Simulation summary

PBE0 gives LaZrSbO6 in P312 (remark: without LO-TO splitting) a highest Γ-point phonon frequency of 675 cm⁻¹.
HSE gives Sr3La4O9 in Cc (remark: without LO-TO splitting) a highest Γ-point phonon frequency of 522 cm⁻¹.